formula, symmetry, functional, result
B1 Pd3 Pt1, "Imma, no. 74", r²SCAN, ε2 at 0.5 eV excluding the intraband (Drude) term 64; ε2 at 0.75 eV excluding the intraband (Drude) term 52; ε2 at 1 eV excluding the intraband (Drude) term 42; ε2 at 1.25 eV excluding the intraband (Drude) term 33; ε2 at 1.5 eV excluding the intraband (Drude) term 24; ε2 at 2 eV excluding the intraband (Drude) term 16
BaAuCmSe₃, "Cmcm, no. 63", HSE06, calculated bandgap 2.03 eV